| compound | space group | method | remark | net magnetization [μ_B/atom] |
|---|---|---|---|---|
| Sr7Ti2O11 | C2/m | r2SCAN | - | 0.00 |
| CoWCl$_5$ | C2/m | r2SCAN+U+rVV10 | - | 0.00 |
| RbLaEuF$_6$ | P$\bar{6}$2c | r2SCAN | the magnetic order is undecided | 0.78 |
| Na2CoO3 | Cmc21 | r2SCAN+U+rVV10 | - | 0.00 |
| Y$_2$Ti$_2$O$_5$Se$_2$ | I4/mmm | HSE06 | - | 0.00 |
| LiNiF$_3$ | P1 | r2SCAN+rVV10 | - | 0.00 |
| CsAu$_3$S$_2$ | P6$_3$/mmc | HSEsol | - | 0.00 |
| Hf2Ti2SbAs | I4mm | r2SCAN | - | 0.00 |
| cubic perovskite CsZnF$_3$ | - | PBE0 | - | 0.00 |
| Li$_7$Rh | Fm$\bar{3}$m | r2SCAN | - | 0.00 |
| AuO | P21/c | r2SCAN | - | 0.00 |
| NaV4O10 | P21/c | r2SCAN+U | the magnetic order is undecided | 0.07 |
| Ni$_2$PtZnAl$_2$ | P$\bar{3}$m1 | r2SCAN | - | 0.00 |
| Sb$_2$Te$_3$ | I4/m | r2SCAN+D4 | - | 0.00 |
| Cs$_4$Na$_2$TlP$_3$ | Fmm2 | r2SCAN | - | 0.00 |
| Co$_2$Be$_2$Si | I4/mmm | r2SCAN | - | 0.00 |
| NaNiPO$_4$·H$_2$O | Pmn2$_1$ | r2SCAN+U+rVV10 | - | 0.00 |
| WMn2Co4Ge | P4/mmm | r2SCAN | - | 1.49 |
| LaH$_2$S$_2$I | P2$_1$/m | r2SCAN | - | 0.00 |
| Sr$_3$Pb$_4$Te$_7$ | R3 | r2SCAN+rVV10 | - | 0.00 |
| NaLiGeO$_3$ | Cc | PBE | - | 0.00 |
| SrTb$_2$Mg$_2$ | I4/mmm | PBE | 4f moments left out | 0.00 |
| NaNi$_2$S$_3$ | P$\bar{3}$m1 | r2SCAN+rVV10 | - | 0.00 |
| Sc$_3$Rh$_5$B$_2$ | P4/mbm | r2SCAN | - | 0.00 |
| LuSiH4Cl3 | R-3 | PBE0 | - | 0.00 |
| TbTmF$_6$ | Fm$\bar{3}$m | PBE | 4f moments left out | 0.00 |
| BaMg(BO$_3$)F | P$\bar{6}$c2 | HSE06 | - | 0.00 |
| CdAl$_2$Te$_4$ | I$\bar{4}$2m | HSEsol | - | 0.00 |
| (PHClF)(PClF$_2$) | P1 | r2SCAN | - | 0.00 |
| Mn2Se2O7 | C2 | r2SCAN+U+rVV10 | - | 0.00 |
| Th$_3$Co$_2$Si$_2$ | Immm | PBE | - | 0.00 |
| AgBr | Pm$\bar{3}$m | HSE06 | - | 0.00 |